Simulation summary

r²SCAN predicts that Ta3AlC2 MAX phase (remark: may be too low, without LO-TO splitting) has a highest phonon frequency ω_max of 703 cm-1. r²SCAN predicts that Ag2GaBSe4 (space group I-4) has a highest phonon frequency ω_max of 564 cm-1, a highest LO phonon frequency at Γ of 550 cm-1, an average phonon frequency of 185 cm-1, a Debye temp. (from avg. phonon frequency) of 356 K, a maximum phonon gap width Δω_max of 250 cm-1 and a zero-point energy (ZPE) of 34.5 meV/atom.